First-principles data

Task: estimate the PBEsol on r2SCAN+rVV10 geometries result for an m-Hf₀.₅Zr₀.₅O₂ (111) slab in vacuum (P21/c, 6 cation layers) (Hf and Zr in alternate planes, bare, doped with 1 Ge for Hf per 49 Å² cell, dopants in the outermost cation layer) (remark: not checked against measurements; includes a lasting rearrangement of the host).
Answer: solution energy E_sol of Ge from rutile-type GeO₂, with release of monoclinic HfO₂ 0.125 eV per Ge and change in vacuum-level discontinuity on dopant incorporation (surface near the dopants minus remote surface) 0.37 eV

Task: estimate the r2SCAN + harmonic transition-state theory result for Fᵢ migration in hexagonal Ti₂AlC [No. 194] (along the fastest diffusion direction, in the (001) plane) (remark: not checked against measurements; one saddle of the network is mostly a move of host atoms, with an assumed prefactor).
Answer: log10 diffusivity (m²/s, T = 100 °C) -19.1, log10 diffusivity (m²/s, T = 400 °C) -13.4, log10 diffusivity (m²/s, T = 800 °C) -10.7, activation energy for diffusion from the Arrhenius slope at 400 °C 0.95 eV and log10 of the diffusion pre-exponential factor D0 (m²/s) at 400 °C -6.3

Task: estimate the HSE06-D3(BJ)//r2SCAN+rVV10 result for the etch step (*N)(*O)2Si(NH2) + HCl(g) → (*N)(*O)SiCl(NH2) + *OH (HCl breaking the Si-O back bond) on amorphous Si₂N₂O terminated with 1.7 NH₂, 3.4 OH and 3.4 NH groups per nm² (fourfold-coordinated Si, initially 1.63/1.64 Å from its O neighbors and 1.71/1.72 Å from its N neighbors, 1.63 Å bond dissociates, 1.18 nm² simulation cell) (remark: r2SCAN+rVV10 missed its lab check on barriers; a higher saddle may lie on the way; a proton is already shared or passed in the adsorbed state; its edge-sharing tetrahedra may be unusually reactive; one patch of a glass that a learned potential made; one site of one small amorphous model; the saddle covers only a later part of the step; the surface is metastable, as it has a lower form).
Answer: ΔE‡ relative to the adsorbed reactants 1.27 eV

Task: estimate the RPBE//r2SCAN+rVV10 result for the reaction SiH3(g) + H* → SiH4(g) (abstraction by a radical) at a surface Si atom that is rebonded to a step on stepped Si(001)-2x1:H surface, SB steps, rebonded edge structure (periodic surface cell, 4.73 nm²) (remark: r2SCAN+rVV10 missed its lab check on barriers; a barrierless path may exist; the surface has already gained unpaired spins).
Answer: forward reaction barrier from the adsorbed state 0.18 eV

Task: estimate the r2SCAN+rVV10 result for the ligand transfer F* + BBr3 → Br* + BFBr2, which hands Br to a top Al atom (originally bonded to 4 F and 2 O) on amorphous AlOF model (1.39 nm^2 surface supercell) (remark: one site of one small amorphous model; the starting site has a lower form).
Answer: length of the Br–Al bond formed in the reaction, in the product geometry 2.75 angstrom

Task: estimate the r2SCAN result for rhombohedral Ga₂O₃ [No. 167] (corundum prototype, [2-1-10] tensile test, uniaxial stress state).
Answer: effective elastic modulus of the slowest sound wave at tensile strain ε = 7.5% 32.6 GPa and effective elastic modulus of the slowest sound wave at tensile strain ε = 10% 10.5 GPa

Task: estimate the LDA result for rock salt ZnO with Co on 8.33% of the cation sites (stress-free, one quasi-random Zn44Co4O48 cell) (remark: not checked against measurements).
Answer: unit-cell edge length a 4.206 angstrom

Task: estimate the DD-RSH-CAM result for interstitial Ru in zinc-blende CdTe [F-43m] (remark: a lower state may be missing; this method missed its lab check on levels).
Answer: FWHM at 300 K of the luminescence from electron capture by a centre of charge +2 0.27 eV